First-principles data

A thin (11-20)-oriented layer of In1 S1 Sc2 (thickness ≈ 9 Å, indices referred to the ordered cell, O substituted for the outermost S) was studied in HSEsol, where its calculated band gap equals 0.00 eV.

Te substituting for S (site 2 of 3) in Pb6S5Se in P-3m1 (1 in 15) was studied in AM05 (remark: doubtful: it includes the strain energy of another functional's geometry), where its substitution energy equals 0.61 eV.

A neutral vacancy on the Zn sublattice (site 2 of 3) in Cd1 S3 Se3 Zn5 in R3 (supercell of 24 atoms) was studied in PBEsol+U (remark: doubtful), where its net spin moment of the cell equals 0.292 μB and its largest spin moment on one atom equals 0.057 μB.

Within PET-MAD-S 1.6 (machine-learned potential), a Bi atom occupying a Pb lattice site (site 3 of 3) in Pb3 S4 Se1 Sn2 in C2 (1-in-15 replacement) is found to have a substitution energy of 0.83 eV.

Within r²SCAN, Sb substituting for Si in CaCu6Si2 in P4/mmm (1 in 8) is found to have a lattice constant a of 4.090 Å, a lattice constant c of 7.756 Å, a mean distance from the doped site to its 6 nearest neighbours of 2.585 Å and a change in volume per atom of 2.544 %.

Within r²SCAN, Hg2 S2 Se3 Te5 Zn8 in C2 is found to have an onset of strong absorption (10 per μm) of 2.069 eV, a reflectance at 589 nm of 28.62 %, a refractive index at 589 nm of 3.205, an extinction coefficient at 589 nm of 0.526, a refractive index at 193 nm of 1.967 and an extinction coefficient at 193 nm of 2.086.

The (100) surface of Sn3O4 in Pbam (7.3 Å film) was studied in vdW-DF-C09 (remark: doubtful: it includes the strain energy of another functional's geometry), where its surface energy equals 0.47 J/m2.

N3 Y1 Zr2 in I4/mmm was studied in SevenNet-l3i5 (machine-learned potential), where its formation energy equals -1.68 eV/atom.

An O atom occupying a N lattice site in Fe6 Ga2 N1 in P4/mmm (1-in-4 replacement) was studied in HSE, where its net spin moment of the cell equals 63.85 μB and its largest spin moment on one atom equals 3.066 μB.

Ca2 Pd4 Sb3 Zn1 in P-4m2 was studied in AM05, where its density of states within about 0.4 eV of the Fermi level equals 0.427 states/eV per atom.

Within GGA-PBEsol, Cu1 F12 Fe1 Na4 Zn2 in Cm (remark: doubtful) is found to have a net magnetic moment of 0.25 μB/atom.

Within HSEsol, a (100) slab of Ge1 Y1 in Pnma (thickness t = 15.8 Å) is found to have a work function of 2.33 eV.